Nb3CN2 [Pmmn] / WC (remark: doubtful: it includes the strain energy of another functional's geometry) / energy of formation -1.16 eV/atom
Fe3Mo3C [Fd-3m] / PBE / energy of formation -0.06 eV/atom
In2Na3Cl5 [C2/m] / r²SCAN (remark: doubtful: it includes the strain energy of another functional's geometry) / energy of formation -1.59 eV/atom
Y2Sc3N5 [I4/mmm] / PBEsol / energy of formation -1.93 eV/atom
Hf5Pt3Si8 [Pm] / PBEsol / energy of formation -0.70 eV/atom
BaMn4InO7 [Cmc21] / PBE+U / energy of formation -2.10 eV/atom
La2MgPb [P63/mmc] / PBEsol / energy of formation -0.23 eV/atom
GeSi3O8 [P312] / SevenNet-l3i5 (machine-learned potential) / energy of formation -2.49 eV/atom